Computed values

| Compound | Space group | Case | Functional | Remark | ²⁹Si isotropic hyperfine coupling constant [MHz] | A_dip(²⁹Si) (A∥ = A_iso + 2A_dip) [MHz] |
|---|---|---|---|---|---|---|
| 4H-SiC | P63mc | C on Si's site next to Ti on Si's site, 4H polytype, charge -1, spin 1/2, on the quasi-cubic site of Si and the quasi-cubic site of Si, about C1 symmetry, nucleus: Si with 4 C at 1.84 to 1.90 Å, 3.17 Å from the atom with the most spin | DD-PBE0 on HSE06 geometries | the isotropic part lacks core polarization | -30.2 | -1.25 |
| diamond cubic Si | Fd-3m | Sn on Si's site next to Te on Si's site, charge +1, spin 1/2, about C3v symmetry, nucleus: Si with 3 Si at 2.33 to 2.34 Å and 1 Te at 2.63 Å, with the most spin, mean of 3 alike | DFT-HSE06 | probably depends on the cell's size; the isotropic part lacks core polarization | -12.4 | -10.2 |